DFT results

reaction Ru(CH2CHCHCH2)(PhEt)* → Ru(CH2CHCHCH2)* + PhEt* on Ru(0001) precovered with 3.8 NH per nm², 1.59 nm² cell, PhEt: ethylbenzene / RPBE//rev-vdW-DF2 (remark: a bond is so stretched that an adsorbate may be little more than its pieces; the reactant is unbound in this method, so this means little) / ETS − EIS, with the adsorbed reactant as initial state 0.49 eV
CH3OH(a) → CH3(a) + OH(a) on Ir(111) precovered with 2.9 × 10¹⁴ PF3/cm², supercell area of 1.03 nm² / optB88-vdW//rev-vdW-DF2 (remark: the same calculation in rev-vdW-DF2 missed its lab check on clean surfaces' barriers) / ETS − EIS, with the adsorbed reactant as initial state 1.96 eV / Ea,rev (from separately adsorbed products) 1.98 eV / transition-state energy relative to the gas-phase reactant 1.14 eV / ΔΔE_TS (covered − clean, each vs. gas phase) -0.27 eV
reaction MoHCp(CO)3* → MoHCp(CO)2* + CO* on Mo(110) precovered with 11.4 O per nm², supercell area of 1.75 nm² / rev-vdW-DF2 (remark: this method missed its lab check on clean surfaces' barriers; a bond is so stretched that an adsorbate may be little more than its pieces; it may split as it lands; the layer has a lower arrangement that the search missed) / ETS − EIS, with the adsorbed reactant as initial state 0.47 eV
loss of one H atom from adsorbed CH3OH to the Rh(211) surface, leaving CH2OH* and H*, at a CH2CHCH2 precoverage of 2.8 per nm², supercell area of 1.07 nm² / RPBE//rev-vdW-DF2 (remark: the reactant is unbound in this method, so this means little) / ETS − EIS, with the adsorbed reactant as initial state 0.95 eV